Within GGA-PBEsol, tetragonal Rb₂TiCl₄Br₂ (No. 139) is found to have a Voigt–Reuss–Hill shear modulus of 6.85 GPa, an aggregate Young's modulus Y (VRH) of 17.48 GPa, a stiffness matrix element C11 of 23.68 GPa, a stiffness matrix element C12 of 6.11 GPa and a stiffness matrix element C13 of 9.60 GPa.
Within GGA-PBEsol, rhombohedral B₇P₂As₃Sb₂ (No. 160) is found to have a Voigt–Reuss–Hill shear modulus of 116.9 GPa, an aggregate Young's modulus Y (VRH) of 271.4 GPa, a stiffness matrix element C11 of 297.9 GPa, a stiffness matrix element C12 of 54.59 GPa and a stiffness matrix element C13 of 41.58 GPa.
Within MACE-MPA-0 (machine-learned potential), tetragonal LaNiN (No. 131) is found to have a Voigt–Reuss–Hill shear modulus of 37.98 GPa, an aggregate Young's modulus Y (VRH) of 102.2 GPa, a stiffness matrix element C11 of 219.2 GPa, a stiffness matrix element C12 of 74.80 GPa, a stiffness matrix element C13 of 60.94 GPa and a stiffness matrix element C33 of 171.2 GPa.
Fe2Pd7 (Fmmm) was studied in MACE-MPA-0 (machine-learned potential), where its Voigt–Reuss–Hill shear modulus equals 62.69 GPa, its aggregate Young's modulus Y (VRH) equals 166.7 GPa, its isotropic Poisson ratio (VRH) equals 0.330, its speed of sound (longitudinal, polycrystalline) equals 4.812 km s⁻¹, its transverse wave speed cT in a polycrystalline solid equals 2.425 km s⁻¹ and its Debye temperature ΘD from the average sound velocity equals 329.5 K.